DFT results

amorphous SiO$_2$ with 4.1 OH/nm², (dimethylamino)dimethyl(3,3,3-trifluoropropyl)silane adsorbed, surface cell area 1.45 nm² / r2SCAN+rVV10 (remark: not checked against measurements; one patch of a glass that a learned potential made; the slab has a lower form) / energy of molecular adsorption, with negative values meaning bound -1.16 eV